Simulation summary

Compound & Symmetry & Case & Method & Remark & Result \\
\hline
gaseous SnOI2⁺ & - & doublet, cation of: diiodooxotin & ωB97X-D3(BJ) & - & mode 1 harmonic frequency (6 modes sorted low to high) 57 cm-1; mode 2 harmonic frequency (6 modes sorted low to high) 98 cm-1; mode 3 harmonic frequency (6 modes sorted low to high) 114 cm-1; mode 4 harmonic frequency (6 modes sorted low to high) 212 cm-1; mode 5 harmonic frequency (6 modes sorted low to high) 302 cm-1; mode 6 harmonic frequency (6 modes sorted low to high) 669 cm-1 \\
bare Cu(111) & - & reaction SiMe2(NMe2)2 → SiMe2(NMe2)* + NMe2* (SiMe2(NMe2)2 = bis(dimethylamino)dimethylsilane), 0.88 nm² cell, gas at 10 Pa & transition-state theory on rev-vdW-DF2//r2SCAN+rVV10 & this method missed its lab check on sticking probabilities; a lower path may exist; crowded by its periodic images; with estimated vibrations & lg(k/s⁻¹) for the reaction starting from the adsorbed state, 250 °C -1.0 \\
stepwise complex formation [RhCl4(H2O)2]⁻ + Cl⁻ ⇌ [RhCl5(H2O)]²⁻ + H2O in water & - & - & PBE0-D3(BJ)/SMD//B3LYP-D4 with no outer waters & the same calculation in ωB97M-V/SMD missed its lab check; the method's mean absolute error on like measurements is 8.8 log units & log₁₀ K$_{bind}$ (25 °C) 3.3 \\
short-circuited RuAl/BaTiO$_3$/RuAl (001) heterostructure with Ru-terminated RuAl and with BaTiO$_3$ in the tetragonal P4mm phase & - & 16 cation planes thick, ending in TiO2 below and BaO above, CsCl-type RuAl strained to fit the film, abrupt single-domain model, at the bottom electrode & LDA on r2SCAN+rVV10 geometries & the same calculation in r2SCAN+rVV10 missed its lab check; the electrode is strained by up to 5.9%; carriers spilled into the film in r2SCAN+rVV10, so barriers and fields reflect a pinned band edge, not the interface; includes any change in the interface's bonding & change in electron Schottky barrier height on polarization reversal (P away from minus toward the electrode) 0.52 eV \\
Pt2CuIn & P4/mmm & (101) top surface, current along [010], single crystal with fully diffuse surfaces & r2SCAN + a Boltzmann size-effect model & not checked against measurements; its bulk resistivity comes from a calculation that missed its lab check & film resistivity ρ at t = 5 nm, T = 295 K 25.5 micro-ohm cm; film resistivity ρ at t = 10 nm, T = 295 K 17.9 micro-ohm cm; film resistivity ρ at t = 20 nm, T = 295 K 13.5 micro-ohm cm \\
the gas-phase ion-pair formation e⁻ + MgI(NH2) → MgI⁺ + NH2⁻ + e⁻ & - & - & B2GP-PLYP-D3(BJ)//ωB97X-D3(BJ) & not checked against measurements & thermochemical reaction threshold ΔE(0 K) 10.24 eV \\
CH$_3$C(CH$_3$)CH$_3$ adsorbed on the Hf/N-terminated HfN(100) surface & - & - & rev-vdW-DF2 & the program warned about an electronic state & smallest bond length between C of the adsorbate and Hf of the surface 2.36 angstrom; intramolecular C–C bond length of the adsorbed species 1.53 angstrom \\
InGaZnO$_4$ (amorphous, low density, 5.53 g/cm³) & - & O atom (bonded to 1 Ga and 2 Zn; 3.98 Å from the defect) at an O vacancy holding two H (charge +2; as one H on metal and a hydroxyl; the missing O was bonded to 1 Ga and 2 Zn; nearest metals Ga at 2.1 Å, Zn at 2.2 Å, Zn at 2.5 Å, Zn at 3.3 Å and Ga at 3.9 Å) & r2SCAN & not checked against measurements; a learned potential made the glass; without the cell's charged background, about 0.2 eV higher per unit of positive charge; with the core hole its sign may differ & O 1s BE shift (initial state only) vs. mean O BE of the defect-free film 0.04 eV; O 1s binding energy shift without final-state effects, relative to the same atom in the absence of the defect 0.11 eV \\
reaction tmm* → CH2C(CH)CH2* + H* on Ru(10-15) & - & tmm: trimethylenemethane & harmonic transition-state theory on optB88-vdW//rev-vdW-DF2 & the same calculation in rev-vdW-DF2 missed its lab check on barriers & 200 °C forward rate constant, log10(k/s⁻¹) 7.3; 300 °C forward rate constant, log10(k/s⁻¹) 8.4; 400 °C forward rate constant, log10(k/s⁻¹) 9.1; log10 of the reverse rate constant in s⁻¹ at 300 °C, per site at unit coverages 5.4 \\
electron-induced dipolar dissociation of gaseous GaHBr$_2$ into Br⁻ and GaHBr⁺ & - & - & B2GP-PLYP-D3(BJ)//ωB97X-D3(BJ) & not checked against measurements & thermochemical reaction threshold ΔE(0 K) 7.84 eV \\
solid Hf2(hmds)2(NMe2)4Cl2 & - & 2 formula units per primitive cell of the C2/c molecular crystal & rev-vdW-DF2 & - & crystal density 1.679 g/cm3; unit-cell length along the unique axis 10.282 angstrom \\
antifluorite Rh$_2$As & - & crystal structure from r2SCAN & LAK + Boltzmann transport with a constant mean free path & not checked against measurements & orbital MR (B ⊥ I, Bλ = 100 T nm, three-axis average) 0.29 %; orbital MR (B ⊥ I, Bλ = 1000 T nm, three-axis average) 14 %; three-axis-averaged longitudinal orbital magnetoresistance at Bλ = 100 T·nm 0.077 %; three-axis-averaged longitudinal orbital magnetoresistance at Bλ = 1000 T·nm 1.9 % \\
bare W(110) & - & Ge atom (in GeH; bonded to H, and to 4 W of the surface) of reacted GeH4 (split into GeH (on W) and 3 × H (on W)), coverage 0.88 per nm² & r2SCAN ΔSCF on r2SCAN+rVV10 geometries & not checked against measurements; a 3p hole stands in for the 3d one; other products may be lower & Ge 3d5/2 binding energy shift relative to Ge bonded to 4 H in gas-phase GeH$_4$, with the work function of the adsorbate-free surface added -3.46 eV; initial-state Ge 3d5/2 binding energy shift (vs. Ge bound to 4 H in gaseous GeH$_4$, work function of the adsorbate-free surface added) 0.38 eV; screening contribution to the Ge 3d5/2 binding energy shift with respect to Ge bound to 4 H in gaseous GeH$_4$, with the work function of the adsorbate-free surface added -3.84 eV \\
a 3-atom Mg cluster on bare cubic TaN(100), distorted & - & lowest heaped or upright form & PBEsol & a soft, vacancy-free slab, unlike the real crystal & minimum Mg–Mg distance within the cluster 3.09 angstrom; shortest adsorbate–N(surface) distance 2.17 angstrom; net spin magnetization of the cluster by Hirshfeld partitioning 0.0 Bohr magnetons; metal–support adhesion energy of the whole cluster, with the free cluster held in its adsorbed shape (positive if bound) 2.89 eV \\
Y-substituted GaN in the rocksalt structure (Y cation-site fraction 25%) & - & zero external stress, random alloy modelled by one Ga$_{36}$Y$_{12}$N$_{48}$ SQS & PBEsol & not checked against measurements & lattice parameter a 4.458 angstrom \\
SiMe3(NMe2) adsorbed on Ge(100)-(2×1), with one Cl on each dimer atom & - & coverage 0.78 per nm², intact & r2SCAN+rVV10 & - & slab deformation energy 0.01 eV; adsorbate deformation energy 0.01 eV; interaction term of the adsorption energy, with adsorbate and surface in their deformed geometries -0.52 eV; ΔE$_c$,nl on adsorption (nonlocal dispersion term) -0.31 eV \\
an interstitial O2 molecule in amorphous In-Ga-Zn oxide (In:Ga:Zn = 2:1:1) & - & at a site beside a void where it rests at charge 0 as a triplet O2 molecule, with O bonded to no metal, and O bonded to Zn at 2.49 Å & r2SCAN & a learned potential made the glass; not checked against measurements, and a related check on crystals missed; one site in one model; in a larger cell the conduction band may take its electrons; includes a lasting rearrangement of the glass & (-/2-) double acceptor level below the conduction band 0.54 eV \\
gas-phase ion-pair formation e⁻ + SiF3(dmp) → SiF2(dmp)⁺ + F⁻ + e⁻ & - & dmp: 3-dimethylaminopropyl & B2GP-PLYP-D3(BJ)//ωB97X-D3(BJ) & not checked against measurements & thermochemical reaction threshold ΔE(0 K) 7.82 eV \\
hafnium(IV) oxide (HfO$_2$) & Pca2$_1$, no. 29 & point defect $\mathrm{Lu_{Hf}}$, μ$_{tot}$(q = 0) = 1 μB, μ$_{tot}$(q = -1) = 0 μB & DD-r2SCAN & the same atoms are lower as another defect; from an extrapolated curve; such values missed their lab check & lattice relaxation energy in charge state 0, starting from the relaxed structure of charge state -1 1.08 eV; Huang–Rhys factor in charge state 0, starting from the geometry of charge state -1 34 \\
a-GaZnO (Ga:Zn = 1:1) & - & O vacancy holding one H (charge 0; as H on metal; the missing O was bonded to 2 Ga and 1 Zn; nearest metals Ga at 1.8 Å, Ga at 2.0 Å, Zn at 2.4 Å, Ga at 3.6 Å and Ga at 3.7 Å) & HSE06 & not checked against measurements; a learned potential made the glass & relative energy E$_{rel}$ (zero at the mean of the two neighboring charge states, positive for a never-stable form) 0.47 eV \\
gaseous VI & - & name: vanadium monoiodide & r2SCAN-D4//ωB97X-D3(BJ) & not checked against measurements & adiabatic ionization potential 7.25 eV \\
free-standing (110) film of 10 cation layers cut from zinc blende (F-43m) ZnO & - & Miller indices referred to a 4.5 × 4.5 × 4.5 Å cell, clean surface & one-shot HSE06 on r2SCAN+rVV10 orbitals and geometries & this method missed its lab check; the k-mesh can miss a band edge & average bulk-referenced IP of the two surfaces 7.24 eV \\
β-Ga2O3 & C2/m & As on O's site, on the O site with 3 Ga neighbours at a mean 1.91 Å, net spin 1 μB at charge 0 and 0 μB at charge -1 & DD-r2SCAN & one charge is never the lowest (negative U); the host also self-traps holes; such values missed their lab check & vertical emission energy for radiative hole capture at charge state -1 2.56 eV; E$_{opt}$ (vertical), hole photoionization to the valence band from charge 0 4.85 eV \\
thermal CoSi$_2$ ALD on Si-terminated CoSi$_2$(111) with CoCl$_2$(tmeda) as the cobalt precursor and SiH$_3$Cl as the subsequent co-reactant & - & doses: 10 Pa for 2 s then 100 Pa for 10 s, with 5 s purges, tmeda: tetramethylethylenediamine & a mean-field microkinetic model on rev-vdW-DF2 (worse than guessing on published processes) & this model missed its lab check; growth from the precursor alone may be false; the precursor already loosens a ligand as it lands; the model has no sink for the precursor's carbon, so any that stays limits growth; some by-products' volatility is assumed; saturation is unsure, as dense layers rebuild the surface; no growth of CoSi2; that may be false, as this functional puts deposition too far uphill & net Co gain per ALD cycle at a substrate temperature of 100 °C 0.036 atoms/nm²; net Si gain per ALD cycle at a substrate temperature of 100 °C 0.036 atoms/nm² \\
gas-phase reaction HfEt(NMe2)3 → HfH(NMe2)3 + C2H4 & - & - & ωB97M-V//PBE0-D3(BJ) & not checked against measurements & reaction enthalpy at 298 K 114.0 kJ/mol; Gibbs free energy change of the reaction at 298 K and 1 bar 72 kJ/mol; Gibbs free energy change of the reaction at 500 K and 1 bar 41 kJ/mol; Gibbs free energy change of the reaction at 700 K and 1 bar 11 kJ/mol \\
layered hexagonal (held flat) AlN with Zn on 33.3% of the cation sites and Ta on 16.7% of the cation sites & - & stress-free, one quasi-random Al24Zn16Ta8N48 cell & r2SCAN+rVV10 & - & CN_eff(Al) 4.3; average first-shell bond length of Al 1.943 angstrom; CN_eff(Ta) 4.5; average first-shell bond length of Ta 2.003 angstrom; CN_eff(Zn) 4.2; average first-shell bond length of Zn 2.057 angstrom \\
AlCl2F(ads) → AlClF(ads) + Cl(ads) on NiAl(110) with mixed Al/Ni termination & - & - & harmonic transition-state theory on r2SCAN+rVV10//rev-vdW-DF2 & the same calculation in rev-vdW-DF2 missed its lab check on barriers & 200 °C forward rate constant, log10(k/s⁻¹) 8.9; 300 °C forward rate constant, log10(k/s⁻¹) 9.7; 400 °C forward rate constant, log10(k/s⁻¹) 10.2; log10 of the reverse rate constant in s⁻¹ at 300 °C, per site at unit coverages 10.8; log10 of the reactive sticking probability at 300 °C 0.0 \\
MeSH adsorbed on Si(100)-(2×1), with one OH and one H on each dimer, and every OH on the same side of the row & - & coverage 0.85 per nm², intact & ωB97M-V//r2SCAN+rVV10 & not checked against measurements & ΔE$_{ads}$ (negative means binding) -0.46 eV \\
Mg_Si defect in the topmost plane of the Si-terminated (011) surface of IrSi & - & crystal axes b, a, c in order of increasing length & r2SCAN+rVV10 on rescaled rev-vdW-DF2 geometries & the same calculation in rev-vdW-DF2 missed its lab check on pure metals; reference state: a whole plane shifted sideways, so it may depend on the slab's size & impurity segregation energy, E(this site) − E(same site type 4.5 Å deep) -1.41 eV \\
dissociative electron attachment to gas-phase GaCl(OH$_2$) giving Ga(OH$_2$)⁻ (a weakly bound complex of fragments) + Cl & - & - & PBE0-D3(BJ)//ωB97X-D3(BJ) & not checked against measurements & thermochemical reaction threshold ΔE(0 K) 4.29 eV \\
tetragonal (P42/nmc) Hf0.5Zr0.5O2 with Ca on 3.12% of the cation sites and compensating vacancies on 1.56% of the O sites & - & clamped to the polar phase's (001) plane at -1% biaxial strain, in its own lowest orientation, one quasi-random Zr16Hf15CaO63 cell & r2SCAN+rVV10 & not checked against measurements & mean optical dielectric constant 4.88 \\
reaction Ti(N(CH3)2)2(NH)Cl* → Ti(N(CH3)2)2NCl* + H* on N/Ti-terminated TiN(100) & - & - & RPBE//rev-vdW-DF2 & - & activation barrier relative to the adsorbed reactant 1.64 eV \\